1. platinum(II) sulfide (P4₂/m, tetragonal), under biaxial strain of -0.75% in the (001) plane: r2SCAN energy relative to the unstrained cell 1.594 meV/atom, mean in-plane stress, positive in tension -1.991 GPa
2. Rb4SSe (P4/mmm), +0.5% biaxial strain in the (001) plane: PET-MAD-S 1.6+D3(BJ) (machine-learned potential) energy relative to the unstrained cell 0.201 meV/atom, mean in-plane stress, positive in tension 0.160 GPa
3. Si₄C₃Ge (I4̄2m, tetragonal), -0.5% axial strain in the [110] direction: vdW-DF3-opt2 energy relative to the unstrained cell 0.342 meV/atom, uniaxial stress, positive in tension -1.608 GPa
4. HgCd₅Se₄Te₂ (P3m1, trigonal), +3% axial strain in the [112̄0] direction: PBEsol energy relative to the unstrained cell 2.962 meV/atom, uniaxial stress, positive in tension 1.091 GPa
5. antiferrodistortive strontium titanate, sheared by +3.6% between the [110] and [001] axes: N12 energy relative to the unstrained cell 4.675 meV/atom, shear stress 3.937 GPa
6. ordered In₀.₅Al₀.₅P₀.₅Sb₀.₅ (Pmm2, orthorhombic), under biaxial strain of -3% in the (001) plane: LDA energy relative to the unstrained cell 14.14 meV/atom, mean in-plane stress, positive in tension -2.952 GPa
7. 3R-copper indium oxide, -1.5% axial strain in the [112̄0] direction: MACE-MPA-0 (machine-learned potential) energy relative to the unstrained cell 1.112 meV/atom, uniaxial stress, positive in tension -1.660 GPa
8. magnesium cyanamide (R3̄m, rhombohedral), under biaxial strain of +2% in the (0001) plane: MACE-MPA-0 (machine-learned potential) energy relative to the unstrained cell 6.078 meV/atom, mean in-plane stress, positive in tension 4.035 GPa
9. ordered Si₀.₅Ge₀.₂₅Sn₀.₂₅ (R3m, rhombohedral), under biaxial strain of +0.8% in the (0001) plane: r2SCAN energy relative to the unstrained cell 1.490 meV/atom, mean in-plane stress, positive in tension 1.328 GPa
10. ordered ZnSiP₀.₅As₁.₅ (C2, monoclinic), under biaxial strain of +2% in the (001) plane: LDA energy relative to the unstrained cell 7.584 meV/atom, mean in-plane stress, positive in tension 3.048 GPa
11. calcite (calcium carbonate), under biaxial strain of +0.75% in the (101̄0) plane: r2SCAN energy relative to the unstrained cell 0.320 meV/atom, mean in-plane stress, positive in tension 0.838 GPa
12. LiNbO2 (P63/mmc), -2% uniaxial strain along [11-20]: MS0 energy relative to the unstrained cell 5.433 meV/atom, uniaxial stress, positive in tension -8.803 GPa
13. CaHOF (R3m, rhombohedral), under biaxial strain of +1.6% in the (0001) plane: r2SCAN energy relative to the unstrained cell 2.786 meV/atom, mean in-plane stress, positive in tension 2.004 GPa
14. ZnCa₄O₅ (I4, tetragonal), sheared by +1.8% between the [001] and [110] axes: PBEsol energy relative to the unstrained cell 0.920 meV/atom, shear stress 1.277 GPa
15. magnesium metastannate (P2₁/m, monoclinic), under biaxial strain of +1.5% in the (001) plane: r2SCAN+D3(BJ) energy relative to the unstrained cell 2.634 meV/atom, mean in-plane stress, positive in tension 2.052 GPa
16. InAl3As2Sb2 (R3m), +3% biaxial strain in the (0001) plane: r2SCAN energy relative to the unstrained cell 19.00 meV/atom, mean in-plane stress, positive in tension 3.519 GPa
17. silver dicyanamide (Pnma, orthorhombic), -1% axial strain in the [001] direction: PBEsol energy relative to the unstrained cell 0.037 meV/atom, uniaxial stress, positive in tension -0.079 GPa
18. Al₃PAs₂ (I4̄m2, tetragonal), +2% biaxial strain parallel to (001), zero out-of-plane strain: SG4 energy relative to the unstrained cell 9.048 meV/atom, mean in-plane stress, positive in tension 3.237 GPa
19. Th3P4-type zirconium(IV) nitride, under biaxial strain of +0.5% in the (110) plane: r2SCAN+D3(BJ) energy relative to the unstrained cell 0.685 meV/atom, mean in-plane stress, positive in tension 1.974 GPa
20. In4SbPBi2 (I-4), +1% biaxial strain in the (001) plane: PBEsol energy relative to the unstrained cell 1.129 meV/atom, mean in-plane stress, positive in tension 0.535 GPa
21. Mg2NbPd3 (P4/mmm), +2% biaxial strain in the (100) plane: optB86b-vdW (remark: doubtful) energy relative to the unstrained cell 9.257 meV/atom
22. L12 PtFe₃, under biaxial strain of +1.2% in the (110) plane: HSE06 (remark: doubtful: the cells may be in different spin or electronic states, so their differences needn't come from the stated change) energy relative to the unstrained cell -53.38 meV/atom, mean in-plane stress, positive in tension -4.967 GPa
23. CdZn2Te3 (Cc), -0.75% biaxial strain in the (001) plane: SevenNet-l3i5+D3(BJ) (machine-learned potential) energy relative to the unstrained cell 0.921 meV/atom, mean in-plane stress, positive in tension -0.654 GPa
24. ordered InP₀.₇₅As₀.₂₅ (P3m1, trigonal), +0.8% axial strain in the [0001] direction: PBEsol+D3 energy relative to the unstrained cell 0.596 meV/atom, uniaxial stress, positive in tension 0.913 GPa